{"formula": "Ge2Si3C2", "sg": "Cm", "case": "neutral C-on-Ge antisite (site 1 of 4), 42-atom cell, from the pure elements", "xc": "PBEsol", "formation energy [eV]": -1.08}
{"formula": "BaCuBiAs", "sg": "#129", "case": "(100) facet, slab thickness = 4.4 Å", "xc": "HSE06", "calculated band gap [eV]": 0.00}